Crystal & Symmetry & Method & High-frequency dielectric constant & Index of refraction (n) & Birefringence Δn & Reflectivity below the band gap & Electronic polarizability volume [Å³ per formula unit] \\
\hline
zinc orthovanadate & C2/c & HSE06 hybrid DFT & 3.79 & 1.95 & 0.018 & 0.103 & 18.3 \\